First-principles data

compound, space group, system, method, remark, result
Al3Cr8B, "P422, tetragonal", -, DFT (r2SCAN), -, density of states within about 0.4 eV of the Fermi level 0.862 states/eV per atom
WTi2C2, "Cm, monoclinic", -, DFT (PBEsol), -, density of states within about 0.4 eV of the Fermi level 0.366 states/eV per atom
Ru2SrSi2, "I4/mmm, tetragonal", -, r2SCAN+D3(BJ), -, density of states within about 0.4 eV of the Fermi level 0.368 states/eV per atom
A15 AuTi3, -, -, DFT (PBEsol), -, density of states within about 0.4 eV of the Fermi level 1.065 states/eV per atom
Ca8Pd3Au, P422, -, DFT (r2SCAN), -, density of states within about 0.4 eV of the Fermi level 0.576 states/eV per atom
Cd6SeTe3S2, "C2, monoclinic", -, DFT (PBEsol), -, density of states within about 0.4 eV of the Fermi level 0.214 states/eV per atom
ordered TlSi0.25Ge0.75P, "Cm, monoclinic", -, hybrid DFT (HSE06), -, density of states within about 0.4 eV of the Fermi level 0.028 states/eV per atom
Mo3Nb2HfN6, "P312, trigonal", -, PBEsol+SOC, -, density of states within about 0.4 eV of the Fermi level 0.369 states/eV per atom
AgCd3Nb5Ta, "Amm2, orthorhombic", -, DFT (r2SCAN), -, density of states within about 0.4 eV of the Fermi level 0.592 states/eV per atom; highest zone-centre vibration of the computed cell 225.2 cm⁻¹; energy of mixing from Ta6Cd3Ag and Nb6Cd3Ag in the Amm2 structure -2.452 meV/atom
Sb4Se3, "R-3m, rhombohedral", -, vdW-DF-cx, -, density of states within about 0.4 eV of the Fermi level 0.112 states/eV per atom
AgCu3Au4Sc4, "I4mm, tetragonal", -, DFT (r2SCAN), -, density of states within about 0.4 eV of the Fermi level 0.339 states/eV per atom; highest zone-centre vibration of the computed cell 255.0 cm⁻¹; energy of mixing from ScAuAg and ScAuCu in the P4/mmm structure 9.222 meV/atom
AlW2ZrC2, "P6_3/mmc, hexagonal", -, DFT-LDA, -, density of states within about 0.4 eV of the Fermi level 0.449 states/eV per atom
ordered ZrSe0.5S0.5, "Imma, orthorhombic", -, DFT (r2SCAN), -, density of states within about 0.4 eV of the Fermi level 0.587 states/eV per atom; highest zone-centre vibration of the computed cell 289.0 cm⁻¹
GaBNSb, "Cm, monoclinic", -, r2SCAN+D4, -, density of states within about 0.4 eV of the Fermi level 0.119 states/eV per atom
ordered BaMg0.25Zn0.75Ge, "I-42m, tetragonal", -, DFT (r2SCAN), -, density of states within about 0.4 eV of the Fermi level 0.151 states/eV per atom; highest zone-centre vibration of the computed cell 262.4 cm⁻¹; energy of mixing from BaMgGe and BaZnGe in the P4/nmm structure 8.305 meV/atom
PdIrO4, "Cmmm, orthorhombic", -, DFT (PBEsol), -, density of states within about 0.4 eV of the Fermi level 0.597 states/eV per atom; spin polarisation near the Fermi level 2.89 %; largest spin moment on one atom 0.249 μB
β-cobalt monoaluminide, -, -, r2SCAN+rVV10, -, density of states within about 0.4 eV of the Fermi level 0.454 states/eV per atom
ordered Ca4Sn0.5Ge0.5P, "I4/mmm, tetragonal", under an applied pressure of 3 GPa, MS-PBEl, -, density of states within about 0.4 eV of the Fermi level 0.352 states/eV per atom
NbZrHfN3, "P-6m2, hexagonal", -, vdW-DF3-opt1, -, density of states within about 0.4 eV of the Fermi level 0.370 states/eV per atom
LiGeAs, "R3m, rhombohedral", -, DFT (PBEsol), -, density of states within about 0.4 eV of the Fermi level 0.152 states/eV per atom; highest zone-centre vibration of the computed cell 279.2 cm⁻¹
W3TaHf4Si4, "I-42m, tetragonal", "-2.25% biaxial strain in (001), no Poisson relaxation", DFT (PBEsol), doubtful, density of states within about 0.4 eV of the Fermi level 0.450 states/eV per atom
TiMo2Te6, "R-3, rhombohedral", -, DFT (r2SCAN), "doubtful: a missing or small moment may come from starting with too little spin, or none", density of states within about 0.4 eV of the Fermi level 0.500 states/eV per atom
SnGaCo2Fe8, "I4/mmm, tetragonal", -, HSEsol, -, density of states within about 0.4 eV of the Fermi level 0.380 states/eV per atom; spin polarisation near the Fermi level -38.85 %; largest spin moment on one atom 3.154 μB
SnCuAg2S4, "Fmm2, orthorhombic", -, optB86b-vdW, -, density of states within about 0.4 eV of the Fermi level 0.490 states/eV per atom
Sn2AlAg3Sr6, "C2, monoclinic", +2% strain applied along the [001] axis, AM05, -, density of states within about 0.4 eV of the Fermi level 0.744 states/eV per atom
CuIrWMo, "F222, orthorhombic", -, DFT (PBEsol), -, density of states within about 0.4 eV of the Fermi level 0.935 states/eV per atom; highest zone-centre vibration of the computed cell 230.4 cm⁻¹; energy of mixing from W2IrCu and Mo2IrCu in the I4/mmm structure -5.153 meV/atom
ZnPd2V, "Fmmm, orthorhombic", -, optB86b-vdW, -, density of states within about 0.4 eV of the Fermi level 0.867 states/eV per atom; largest spin moment on one atom 1.510 μB
MnP-type platinum monogermanide, -, -, TM, -, density of states within about 0.4 eV of the Fermi level 0.267 states/eV per atom
B7NAs6, "I-4m2, tetragonal", cell parameters taken from B7NP6, DFT (PBEsol), -, density of states within about 0.4 eV of the Fermi level 0.023 states/eV per atom
Ir3TiO8, "R-3, rhombohedral", -, SOGGA, -, density of states within about 0.4 eV of the Fermi level 0.446 states/eV per atom
Ba3Sc2ZrSO8, C2/m, -, hybrid DFT (HSE06), -, density of states within about 0.4 eV of the Fermi level 0.203 states/eV per atom
Pb3Fe3Ru3TiHf2, "Imm2, orthorhombic", -, DFT (r2SCAN), -, density of states within about 0.4 eV of the Fermi level 0.440 states/eV per atom